At the DFT-PBEsol level, a N substitutional on O (site 2 of 8) in monoclinic SnGeSi$_2$O$_8$ in No. 6 (x_N = 12.5%) shows a net spin moment of the cell of 1 μB and a largest spin moment on one atom of 0.548 μB.
At the DFT (LDA) level, the (110) surface of RhPdZnGa in P4mm (8.6 Å film) shows a work function of 5.14 eV.
At the DFT (r2SCAN) level, a Zr substitutional on Ca in calcium-intercalated graphite (CaC$_6$) (1 out of 8) (remark: doubtful) shows a substitution energy of 1.29 eV.
According to hybrid DFT (HSE06), the (11-20) facet of 2H-BaNiO3 in P6_3/mmc (5.6 Å film) has an electron affinity of 2.67 eV.
According to DFT (LDA), a Sb substitutional on Te in tetragonal AuKTe$_2$ in No. 127 (1 out of 16) has a net spin moment of the cell of 0.998 μB and a largest spin moment on one atom of 0.220 μB.
According to hybrid DFT (HSE06), monoclinic Sn$_2$CaK$_2$S$_4$(100) in No. 12 (13.0 Å thick film) has a theoretical smallest direct gap of 1.790 eV.
At the hybrid DFT (HSE06) level, a Ca substitutional on Gd in trigonal Al$_2$GdSi$_2$ in No. 164 (1 out of 6) shows a density of states within about 0.4 eV of the Fermi level of 0.248 states/eV per atom, a spin polarisation near the Fermi level of 11.90 %, a net spin moment of the cell of 35.98 μB and a largest spin moment on one atom of 7.140 μB.
According to DFT (r2SCAN), an In substitutional on Ge (site 2 of 3) in rhombohedral SnGe$_3$Si$_{10}$ in No. 160 (1 out of 9) has a lattice constant a of 3.936 Å, a lattice constant c of 68.25 Å, a mean distance from the doped site to its 4 nearest neighbours of 2.539 Å and a change in volume per atom of 1.090 %.